KTlCdSnTe4 (space group I222), (010) surface, 12.6 Å film / MS1 / ionization potential: 5.66 eV
intermetallic Y₃Au₄Ga₂ (space group C2/m, monoclinic), (010) surface, thickness t = 4.5 Å / GGA-PBEsol / surface energy: 1.32 J/m²
V11Ru (space group C2/m), Fe substituting for V (site 3 of 5), 1 in 22 / GGA-PBEsol / substitution energy: -0.67 eV
InTeI (space group C2/m, monoclinic), V_In× center, 36-atom supercell, elemental reference states / SevenNet-0+D3(BJ) (machine-learned potential) / formation energy: 1.98 eV
Sn3Si13 (space group Cm), Co substituting for Si (site 5 of 13), 1 in 26 / r²SCAN / lattice constant a: 26.11 Å / lattice constant b: 3.940 Å / lattice constant c: 6.905 Å / mean distance from the doped site to its 4 nearest neighbours: 2.228 Å / change in volume per atom: -1.820 %
hexagonal TaB₂, Te_B center, 1-in-16 replacement / HSE / density of states within about 0.4 eV of the Fermi level: 0.291 states/eV per atom
ZnInAsTe (space group R3m, rhombohedral), (11-20) surface, thickness t = 10.7 Å / GGA-PBEsol / surface energy: 0.45 J/m²
Ti₂VSi₂Ge (space group Cmmm, orthorhombic), (100) surface, thickness t = 10.6 Å / DFT-LDA (remark: doubtful: it includes the strain energy of another functional's geometry) / surface energy: 1.91 J/m²
Ba2Ca2P2O (space group I4/mmm) / SevenNet-0 (machine-learned potential) / volume: 25.9 Å³ per atom
MgGeP₂ (space group I-42d, tetragonal), As_Ge center, 1-in-8 replacement / HSE (remark: doubtful: it includes the strain energy of another functional's geometry) / substitution energy: 1.64 eV
PdNi₅Se₈ (palladium nickel selenide) (space group I-4m2, tetragonal), V_Ni× center (6-fold site), 28 atoms/cell / GGA-PBEsol / density of states within about 0.4 eV of the Fermi level: 0.609 states/eV per atom
BaZnSi (barium zinc silicide) (space group P6₃/mmc, hexagonal), (11-20) surface, thickness t = 6.4 Å / BEEF-vdW (remark: doubtful: it includes the strain energy of another functional's geometry) / surface energy: 0.81 J/m²
SrMgZn₂Ge₂ (strontium magnesium zinc germanide) (space group P-3m1, trigonal), (11-20) surface, thickness t = 10.7 Å / GAM / calculated band gap: 0.00 eV
Mn₃Co₃Si₂ (manganese cobalt silicide) (space group R3m, rhombohedral) / GGA-PBEsol / shear modulus (Hill average): 114.4 GPa / Young's modulus (Hill average): 296.3 GPa / elastic constant C11: 423.2 GPa / elastic constant C12: 164.9 GPa / elastic constant C13: 130.4 GPa / elastic constant C33: 465.7 GPa
RbSb (space group P21/c), (010) surface, 10.7 Å film / SevenNet-0 (machine-learned potential) / surface energy: 0.19 J/m²
Al₃BN₂P₂ (space group P3m1, trigonal) / r²SCAN / lattice constant a: 3.299 Å / lattice constant c: 11.14 Å / density: 2.874 g/cm³ / mean distance to the nearest neighbour: 1.898 Å / shortest distance between two atoms: 1.589 Å
WMn2Si (space group Fm-3m), (110) surface, 10.1 Å film / PET-OMat-S (machine-learned potential) / surface energy: 2.59 J/m²
Pt₃AuSb₈ (platinum gold antimonide) (space group R-3, rhombohedral), (0001) surface, thickness t = 11.3 Å / r²SCAN / work function: 4.43 eV
Ti3Ta2Ru4Co (space group P4mm), (110) surface, 4.3 Å film / HISS / density of states within about 0.2 eV of the Fermi level: 0.641 states/eV per atom
InAlPSb (space group Cm, monoclinic), V_P× center (site 1 of 4), 32-atom supercell, elemental reference states / DFT-LDA (remark: doubtful: it includes the strain energy of another functional's geometry) / formation energy: 2.28 eV
CsMnInCl₆ (cesium manganese indium chloride) (space group P312, trigonal), (11-20) surface, thickness t = 13.1 Å / HSE / surface energy: 0.13 J/m²
YPt₃As (yttrium platinum arsenide) (space group I4mm, tetragonal), Ag_Pt center (8-fold site), 1-in-15 replacement / GGA-PBEsol / density of states within about 0.4 eV of the Fermi level: 0.450 states/eV per atom
LuTeH (space group P-6m2, hexagonal), (11-20) surface, thickness t = 5.8 Å / GGA-PBEsol / ionization potential: 4.38 eV
Sc₄Sb₃Te (space group Cmmm, orthorhombic) / r²SCAN / lattice constant a: 8.325 Å / lattice constant b: 11.76 Å / lattice constant c: 4.158 Å
Al₄GeSiO₁₀ (space group Amm2, orthorhombic), V_O× center (site 1 of 6), 48-atom supercell, elemental reference states / MACE-MPA-0 (machine-learned potential) / formation energy: 6.44 eV
Cu2CrS4 (space group I-42m), sheet, 2 layers / rVV10 / electron affinity: 5.25 eV
SrCu₂O₂ (strontium copper oxide) (space group I4₁/amd, tetragonal), Ir_Sr center, 10% Ir substitution / r²SCAN (remark: doubtful: the result may have an error that comes from the set-up or the analysis) / largest spin moment on one atom: 1.106 μB
BaCaCu2Si2 (space group P-3m1), (11-20) surface, 4.1 Å film / DFT-LDA (remark: doubtful: it includes the strain energy of another functional's geometry) / surface energy: 1.07 J/m²
Sr3As2 (space group P-3m1) / TASK / calculated band gap: 1.50 eV
TiNb₃CN₃ (space group R3m, rhombohedral) / GGA-PBEsol / lowest optical phonon at the zone centre (negative if imaginary): 118.6 cm⁻¹
intermetallic RuIr₂NiAl₄ (space group P4mm, tetragonal), Pt_Ir center (14-fold site), 1-in-8 replacement / r²SCAN / density of states within about 0.4 eV of the Fermi level: 0.267 states/eV per atom
In₅Ga₂P₅As₂ (space group Imm2, orthorhombic) / r²SCAN / lattice constant a: 4.112 Å / lattice constant b: 4.120 Å / lattice constant c: 41.06 Å